Calculated properties

amorphous InGaZnO4, Ga atom (bonded to 4 O; 2.84 Å from the defect) at interstitial H (charge -1; as H on metal; nearest metals Zn at 1.7 Å, Zn at 1.7 Å, Ga at 2.8 Å, Zn at 3.4 Å and Ga at 3.5 Å) / r2SCAN (remark: such values missed their lab check; a learned potential made the glass; usually not the lowest form at this charge; includes a lasting rearrangement of the glass) / quadrupole coupling C_Q of ⁷¹Ga: 23.6 MHz / field-gradient asymmetry η: 0.57